First-principles data

## glassy InGaZnO4, Ga atom (bonded to 4 O; 3.93 Å from the defect) at interstitial H (charge -1; as H on metal; nearest metals Ga at 1.7 Å, Zn at 1.7 Å, Ga at 3.0 Å, In at 3.3 Å and Ga at 3.4 Å)
r2SCAN results
remark: such values missed their lab check; a learned potential made the glass; the structure isn't a minimum in HSE06; usually not the lowest form at this charge
quadrupole coupling C_Q of ⁷¹Ga: 14.5 MHz
field-gradient asymmetry η: 0.43